| Compound | Symmetry | Theory | Remark | Formation energy from the elements [eV atom⁻¹] |
|---|---|---|---|---|
| VSnS4 | P2/m | DFT (LDA) | not the ground state; doubtful: it includes the strain energy of another functional's geometry | -0.69 |
| Mg2GeZnO4 | R3m | SevenNet-l3i5 (machine-learned potential) | - | -1.80 |